Calculated properties

Q: What does GGA-PBEsol give for a neutral In vacancy (next to 4 P) in In2AlP2Sb in Imm2 (30-atom cell)?
A: The average outward displacement of the defect's nearest neighbors is -0.270 Å and the max. displacement of host atoms is 0.351 Å.

Q: What does GGA-PBEsol give for a neutral Cl vacancy defect (Vac_Cl) in orthorhombic LiCl in No. 71 (32-atom supercell at -2% (110) epitaxial strain)?
A: The average outward displacement of the defect's nearest neighbors is -0.035 Å and the max. displacement of host atoms is 0.048 Å.